Calculated properties

r²SCAN predicts that PaLi₄S₄ (C2/m) has a modulus of the Pa atomic spin moment with SO coupling of 0.84 Bohr magnetons.
r²SCAN gives Ca5Pd3 (I4/mcm) a Ca 3d PDOS at E_F (states/eV/Ca atom) of 0.39 and a Pd 4d PDOS at E_F (states/eV/Pd atom) of 0.097.
r²SCAN predicts that PtU₂Si₂ (C2/m) has a d_NN(Si–Si) of 2.38 angstrom, a NN Pt–Si separation of 2.40 angstrom and a d_NN(U–U) of 2.56 angstrom.
r²SCAN predicts that Mo₆ThS₈ (R-3) has an energy above the ground-state hull of 0.0 meV atom⁻¹, a cohesive energy per atom of 5.33 eV atom⁻¹, a D_calc of 6.42 g/cc and a formation energy per atom including spin-orbit coupling of -1.100 eV atom⁻¹.
r²SCAN predicts that Ni₅LaGe₂ (Immm) has a bulk elastic modulus of 143 GPa.
r²SCAN+rVV10 shifted to the HSE06 gap predicts that NpBa₂Rb₃Se₆ (C2/m) has a long-wavelength refractive index of 2.33, an ion-clamped dielectric constant of 5.44, a refractive index at a wavelength of 589 nm of 2.23, a long-wavelength refractive-index anisotropy of 0.123, a double refraction for 589 nm light of 0.211 and an energy at which direct absorption first reaches 1 per micrometre of 1.33 eV.
r²SCAN predicts that SnAuGd (P6₃mc) has a Gd 5d electron count per atom (filled states) of 2.2, an occupied Gd 5d band centre relative to E_F of -2.99 eV, a Gd 4f electron count per atom (filled states) of 7.1, an occupied Gd 4f band centre relative to E_F of -6.07 eV, an Au 5d electron count per atom (filled states) of 9.6 and an occupied Au 5d band centre relative to E_F of -5.43 eV.
r²SCAN predicts that Ga₂Sr₃S₆ (C2/c) has an effective mass of holes at 8° to the c-axis of 0.82 m_0, a m_h* (∥ b) of 2.1 m_0 and a m* of holes at 8° from the normal to (100) of 3.3 m_0.